First-principles data

F-43m CdTe host with chlorine incorporated at 1.56% of the tellurium lattice positions (2.3×10²⁰ cm⁻³), without spin-orbit coupling, r2SCAN+rVV10 cell size and shape kept as before doping, periodically spaced neutral dopants by r2SCAN (remark: not checked against measurements) -> E_F relative to the CB edge (undoped host, rigid bands, equal number of added electrons) 0.777 eV, Fermi-level DOS of the undoped crystal in the rigid-band approximation (RBA) at the same electron density n 7.1e+20 per eV per cm³